Simulation summary

Calculations on V on W's site in amorphous W36Si14N50 (mean over sites) with RPBE on r2SCAN geometries (remark: not checked against measurements; a learned potential made the glass; some hops don't start from their lowest state; some hops differ from the host atom's; sites were chosen for an easy hop of the host's atom) yield an activation energy of the vacancy hop relative to W's own (barrier difference less binding) of -0.29 eV.